Crystal	Space group	Case	Theory	Remark	Surface formation energy [J/m²]
InAl<sub>3</sub>As<sub>3</sub>Sb (010)	No. 8	film thickness 10.4 Å	LDA	doubtful: it includes the strain energy of another functional's geometry	0.8